Simulation summary

compound  space group  functional  spectral width of the indefinite-permittivity range [eV]  mean ε2 over 800–2500 nm (interband only, no Drude term)
Al₄Pd₃Y₂Zn  P4̄m2, tetragonal  r2SCAN meta-GGA  0.00  36
Bi₂Mg  Cmcm, orthorhombic  r²SCAN+rVV10  0.00  46
MgPt₂Ti  P4/mmm, tetragonal  r2SCAN meta-GGA  0.00  47
CoGe (cobalt monogermanide)  P6/mmm, hexagonal  r2SCAN meta-GGA  0.65  17
Ca₂Mg₄Zn  R3̄m, rhombohedral  r2SCAN meta-GGA  0.00  52
Ag₅La₆Sn  Immm, orthorhombic  r2SCAN meta-GGA  0.00  34
Ga₂MoTi₅  P4̄m2, tetragonal  r2SCAN meta-GGA  0.00  47
Pt₂Rh₇Y₃  R3̄m, rhombohedral  r2SCAN meta-GGA  0.00  66
hexagonal manganese arsenide  -  r2SCAN meta-GGA  0.00  38
Ca₄Ga₃Pd  Pmm2, orthorhombic  r2SCAN meta-GGA  0.00  30
Nb₄PtTa₅  P4/mmm, tetragonal  r2SCAN meta-GGA  0.00  51
AgLa₂Pd₃Sn₄  P4̄m2, tetragonal  r2SCAN meta-GGA  0.00  24
Al₅HfPd₆  Immm, orthorhombic  r2SCAN meta-GGA  0.00  35
La₂SnZn  P4/mmm, tetragonal  r2SCAN meta-GGA  0.00  36
Ag₂Ga₅Mg  Pbam, orthorhombic  r2SCAN meta-GGA  0.00  68
Sr2Ag2In  P4/mbm  r2SCAN meta-GGA  0.00  26